Simulation summary

crystal, space group, experiment, theory, result
luzonite AlGa₃As₄, -, "Ga0.75Al0.25As (alloy, F-43m): band gap 1.81 eV (film, 300 K, direct, reflectivity)", GW (G0W0@PBE), calculated smallest direct gap 1.195 eV
In2GaAlSe6, P-6m2, -, DFT (LDA), formation energy -0.5 eV per atom